γ′-Ni3Al [Pm-3m], (111) surface / DFT-r2SCAN / work function φ: 4.84 eV
BaGe(BO3)2 [R-3c], (01-18) surface / band alignment in G0W0 (on r2SCAN's bands) / ionisation energy of the most stable surface (G₀W₀): 8.71 eV / G0W0 electron affinity of the most stable surface: 1.29 eV
Na<sub>2</sub>GeSe<sub>3</sub> [P2<sub>1</sub>/c, monoclinic] / r2SCAN+rVV10 / m<sub>h</sub>* along the lightest direction: 0.38 mₑ / m<sub>h</sub>* along the heaviest direction: 3.57 mₑ / splitting between the spin-up and spin-down valence band maxima: 0.00 eV / separation ΔE between the top valence band and the next lower band at the hole band edge: 0.31 eV
Zr<sub>6</sub>Sc<sub>6</sub>Sr<sub>2</sub>BaSb<sub>6</sub>S<sub>3</sub> [Pmmn, orthorhombic] / DFT-r2SCAN / shear elastic modulus: 39 GPa / Young's modulus of elasticity: 98 GPa
Mo<sub>2</sub>HfO<sub>6</sub>(10-1) [P2<sub>1</sub>/c, monoclinic] / DFT-r2SCAN / surface energy σ: 1.55 J/m^2
Sr2Rh3 [R-3m] / DFT-r2SCAN / E<sub>f</sub>: -0.09 eV per atom
Hf3Ti3BBi2 [P-62m] / DFT-r2SCAN / cell volume per atom: 19.3 Å3/atom
Zn<sub>5</sub>I<sub>2</sub>O<sub>12</sub> [R3, rhombohedral] / DFT-r2SCAN / calculated E<sub>g</sub> (direct): 1.62 eV
In2Bi [P63/mmc] / r2SCAN+rVV10 / calculated E<sub>gap</sub>: 0.00 eV
AlLiC [Pnma, orthorhombic] / DFT-r2SCAN / B<sub>0</sub>: 124 GPa
BeCN<sub>2</sub> [Pna2<sub>1</sub>, orthorhombic] / HSEsol / E<sub>f</sub>: -0.58 eV per atom
TaTi<sub>4</sub>N<sub>6</sub> [C2/m, monoclinic], helium interstitial (He<sub>i</sub>) / DFT-r2SCAN / He-induced change in net cell magnetic moment (one atom added): 0.00 Bohr magnetons
MgSnO<sub>4</sub>H<sub>2</sub> [C2/m, monoclinic] / r2SCAN+rVV10 / E<sub>f</sub>: -1.91 eV per atom
Zn<sub>3</sub>HgSi<sub>4</sub>As<sub>8</sub> [P222<sub>1</sub>, orthorhombic] / DFT-r2SCAN / shear elastic modulus: 45 GPa / Young's modulus of elasticity: 111 GPa
monoclinic NbAlO<sub>4</sub> [C2/m, monoclinic] / DFT-r2SCAN / cell volume per atom: 11.8 Å3/atom
ZnMg<sub>8</sub>N<sub>6</sub> [P6<sub>3</sub>/mcm, hexagonal] / DFT-r2SCAN / E<sub>f</sub>: -0.79 eV per atom